Computed values

## WMoIr₂Co₄ (Amm2)
HSE06 hybrid DFT results
near-Fermi-level density of states (DOS, window half-width ≈ 0.2 eV): 0.347 states/eV per atom
spin polarization around the Fermi energy: 37.05 %
largest atomic spin magnetic moment: 1.976 μ_B